DFT-HSE06 predicts that a nickel substitutional on silicon (10-fold site) in Ir3RuSi2 (No. 26) (with 6.25% nickel) has a density of states within about 0.4 eV of the Fermi energy of 0.350 states/eV per atom.
DFT-HSE06 predicts that Hf substituting for La in LaPdZn (P31m) (1 in 9) has a density of states within about 0.4 eV of the Fermi energy of 0.574 states/eV per atom.
DFT-r2SCAN gives a neutral B vacancy in Pd6Ag2B (Fm-3m) (36-atom cell, from the pure elements) (remark: doubtful) a formation energy of 1.57 eV.
r²SCAN-L gives a neutral Si vacancy in LaIrCoSi2 (I-4m2) (25-atom cell, from the pure elements) (remark: doubtful: it includes the strain energy of another functional's geometry) a formation energy of 2.99 eV.
DFT-HSE06 gives a zinc substitutional on aluminum (12-fold site) in Al3Co3Ti2 (No. 99) (1 of 12 replaced) a density of states within about 0.4 eV of the Fermi energy of 0.396 states/eV per atom.
r²SCAN+rVV10 predicts that a zinc substitutional on nickel (site 1 of 2) in T′-La438 (1 of 6 replaced) (remark: doubtful: the cells may be in different spin or electronic states, so their differences needn't come from the stated change) has a substitution energy of -1.37 eV.
DFT-r2SCAN gives neutral aluminum on the indium site in ordered In0.25Al0.75As (No. 156) (32-atom cell, chemical potentials of the pure elements) a formation energy of -0.67 eV.
DFT-r2SCAN gives a neutral V vacancy in Mg2VO3 (Immm) (48-atom cell, from the pure elements) a formation energy of 0.92 eV.
HSEsol gives GaSiO3 (10-10) (No. 162) (film thickness 8.1 Å) a VBM depth below vacuum of 8.24 eV.
r²SCAN+SOC gives a carbon substitutional on boron (9-fold site) in Nb2HfB4 (No. 71) (1 of 20 replaced) a substitution energy of 1.71 eV.
DD-RSH-CAM gives a phosphorus substitutional on oxygen (site 2 of 3) in Li2CsH3O3 (No. 11) (with 4.17% phosphorus) a computed occupied-unoccupied gap of 3.985 eV, a net spin magnetization integrated over the cell of 1 μ_B and a maximum spin magnetic moment on a single atom of 0.114 μ_B.
DFT-PBEsol predicts that ordered Hf0.5Ti0.5NbO4 (010) (No. 44) (film thickness 10.1 Å) has a density of states within about 0.2 eV of the Fermi energy of 0.422 states/eV per atom.